r²SCAN predicts that SiB4P3 in P-43m has a net magnetization of 0.0 μ_B/atom. r2SCAN+rVV10 predicts that Al₂AsGa₄Sb₅ in P3m1 has a net magnetization of 0.0 μ_B/atom. r2SCAN+rVV10 gives the rubidium zirconium arsenide Rb₂ZrAs₂ in P4₂/mcm a net magnetization of 0.0 μ_B/atom. r2SCAN+rVV10 predicts that CoTe in F-43m has a net magnetization of 0.0 μ_B/atom. r²SCAN predicts that intermetallic Ni₃PtAl₄ in P4/mmm has a net magnetization of 0.0 μ_B/atom. GGA-PBEsol predicts that NO₁₅W₆ in Pm has a net magnetization of 0.0 μ_B/atom. r²SCAN predicts that Cu₄SSe₅ in Pmmn has a net magnetization of 0.0 μ_B/atom. LDA gives the barium neodymium fluoride Ba₃Nd₂F₁₂ in P6̄ (remark: 4f moments left out) a net magnetization of 0.0 μ_B/atom. r²SCAN gives Sc3Cu3Sb4 in I-43d a net magnetization of 0.0 μ_B/atom. r2SCAN+U gives the copper titanium tantalum oxide Cu₃TiTa₃O₁₁ in R3̄c a net magnetization of 0.0 μ_B/atom. r2SCAN+rVV10 gives the zinc cobalt telluride Zn₇CoTe₈ in P4̄m2 a net magnetization of 0.0 μ_B/atom. r²SCAN gives Cu₅Ge₆O₁₈Zn in P2/m a net magnetization of 0.0 μ_B/atom. r²SCAN predicts that beta-metaboric acid has a net magnetization of 0.0 μ_B/atom. r²SCAN gives the rhenium iridium silicide Re₃IrSi₄ in R3 a net magnetization of 0.0 μ_B/atom. HSE predicts that CF₄InN₂Ta in I4̄m2 has a net magnetization of 0.0 μ_B/atom. r²SCAN predicts that vanadium(II) oxide in Pm3̄m has a net magnetization of 0.0 μ_B/atom. r2SCANh predicts that O₄PoTi in C2/c has a net magnetization of 0.0 μ_B/atom. r²SCAN gives Rh3GaBi2 in P-62m a net magnetization of 0.0 μ_B/atom. r2SCAN+U gives Sm7Mo7O30 in P-1 (remark: 4f moments left out; the magnetic order is undecided) a net magnetization of 0.1 μ_B/atom. r²SCAN gives the magnesium gallium germanide Mg₆GaGe₂ in P6̄2m a net magnetization of 0.0 μ_B/atom. r²SCAN gives Co₄CuGe₅Nb₃Ti₂ in C2 a net magnetization of 0.0 μ_B/atom. r2SCAN+U gives the calcium vanadium oxide CaV₂O₄ in P1̄ a net magnetization of 0.0 μ_B/atom. r²SCAN predicts that the thallium iron sulfide TlFeS₂ in C2/m has a net magnetization of 0.0 μ_B/atom. r2SCAN+U gives the lutetium copper oxide LuCu₂O₄ in C2/c a net magnetization of 0.0 μ_B/atom. r²SCAN gives BrCl₃O₂Pd₄ in Imm2 a net magnetization of 0.0 μ_B/atom. r2SCAN+rVV10 predicts that the tin silicide SnSi in P6₃mc has a net magnetization of 0.0 μ_B/atom. r2SCAN+rVV10 gives the gallium aluminum telluride GaAlTe₂ in R3m a net magnetization of 0.0 μ_B/atom. r²SCAN gives Ti4ZnC3 in P63/mmc a net magnetization of 0.0 μ_B/atom. r²SCAN gives BaNbO₆RbTi in Imm2 a net magnetization of 0.0 μ_B/atom. HSE predicts that strontium orthovanadate in R3̄m has a net magnetization of 0.0 μ_B/atom. r2SCAN+rVV10 predicts that the cadmium zinc sulfide Cd₃ZnS₄ in Pmn2₁ has a net magnetization of 0.0 μ_B/atom. r²SCAN gives beta-gallium sesquioxide in C2/m a net magnetization of 0.0 μ_B/atom.